{"formula": "Co1 Mn6 Ru1", "sg": "Cmmm, orthorhombic", "xc": "r2SCAN+DMFT at 600 K with a fixed double counting, paramagnetic, with an assumed rate for phonons", "dc resistivity ρ at T = 600 K (DMFT) [uOhm cm]": 102, "thermopower S (DMFT, PM phase, 600 K) [μV/K]": 0.0}
{"formula": "perovskite calcium ruthenium trioxide", "case": "wavelength: 633, thickness: 10", "xc": "r2SCAN, from the optical spectrum", "intraband plasma energy ħω_p [eV]": 2.51}